Calculated properties

At the GGA-PBEsol level, FeSi-type RuSi (remark: doubtful: the gap is so narrow that the bands may be inverted) shows a hole effective mass m_h* harmonically averaged over directions of 1.442 mₑ.

According to GGA-PBEsol, ordered Ga0.6Al0.4N (#44) (remark: doubtful) has a hole effective mass m_h* harmonically averaged over directions of 0.500 mₑ.

At the PBE+D3(BJ) level, ordered Ga0.5Al0.5P (#156) (+1% uniaxial strain along [0001]) shows a hole effective mass m_h* harmonically averaged over directions of 0.321 mₑ, an energy difference ΔE with respect to the unstrained lattice of 1.026 meV per atom and a tension-positive uniaxial stress of 1.669 GPa.

At the GGA-PBEsol level, ordered In0.25Al0.75N (#156) shows a hole effective mass m_h* harmonically averaged over directions of 0.704 mₑ.

At the GGA-PBE level, CeAg2As2 (#164) shows a hole effective mass m_h* harmonically averaged over directions of 0.880 mₑ.

According to PBE+U, MnCdS2 (#8) (+2.4% uniaxial strain along [100]) has a hole effective mass m_h* harmonically averaged over directions of 0.472 mₑ and a highest spin magnetic moment among all atomic sites of 4.318 μ_B.

At the PBE+D3(BJ) level, InB5N6 (#155) (remark: doubtful) shows a hole effective mass m_h* harmonically averaged over directions of 0.760 mₑ.

According to GGA-PBE, CsRbCu2Hf2N4 (I-42m) (+0.5% biaxial strain in the (001) plane) (remark: doubtful: the gap is so narrow that the bands may be inverted) has a hole effective mass m_h* harmonically averaged over directions of 1.528 mₑ.

According to GGA-PBEsol, BNbO4 (I41/amd) (+4.5% shear strain between [110] and [001]) (remark: doubtful: the k-points may have missed a band edge, or a crossing of bands) has a hole effective mass m_h* harmonically averaged over directions of 1.956 mₑ.

At the PBE+D3(BJ) level, ZrSnGe2O8 (#25) shows a hole effective mass m_h* harmonically averaged over directions of 1.695 mₑ.

At the LDA level, cubic CaTiO3 (Pm-3m) shows a hole effective mass m_h* harmonically averaged over directions of 1.249 mₑ.

According to GGA-PBE, TiGe3O8 (#12) has a hole effective mass m_h* harmonically averaged over directions of 1.537 mₑ.

At the GGA-PBE level, CaHfMoO6 (F-43m) (remark: doubtful) shows a hole effective mass m_h* harmonically averaged over directions of 1.549 mₑ.

At the r²SCAN level, SnGeSi10 (#8) shows a hole effective mass m_h* harmonically averaged over directions of 0.208 mₑ.

According to GGA-PBE, TiZrSrBaO6 (#47) (at 8 GPa) has a hole effective mass m_h* harmonically averaged over directions of 1.252 mₑ.

At the GGA-PBEsol level, BaAl2HfO6 (R32) shows a hole effective mass m_h* harmonically averaged over directions of 1.054 mₑ.

According to LDA, HfZr2O6 (Immm) (remark: doubtful) has a hole effective mass m_h* harmonically averaged over directions of 0.704 mₑ.

According to GGA-PBE, K2NiF4-type Rb2MgF4 (I4/mmm) (on the lattice of Rb2MnF4) (remark: doubtful) has a hole effective mass m_h* harmonically averaged over directions of 4.870 mₑ.

According to GGA-PBE, GeSi2S6 (#21) (remark: doubtful) has a hole effective mass m_h* harmonically averaged over directions of 1.102 mₑ.

According to PBEsol+D3, Li6MgF8 (Fm-3m) (+2% biaxial strain in the (110) plane) (remark: doubtful) has a hole effective mass m_h* harmonically averaged over directions of 3.089 mₑ.

At the LDA level, YTaO4 (P4/nbm) (remark: doubtful) shows a hole effective mass m_h* harmonically averaged over directions of 3.443 mₑ.

According to GGA-PBE, CuNa3I4 (#215) (remark: doubtful) has a hole effective mass m_h* harmonically averaged over directions of 2.393 mₑ.

According to LDA, Ge2SiCN4O2 (#1) has a hole effective mass m_h* harmonically averaged over directions of 1.579 mₑ.

At the GGA-PBEsol level, Sc2GeSb2S7 (#164) shows a hole effective mass m_h* harmonically averaged over directions of 0.705 mₑ.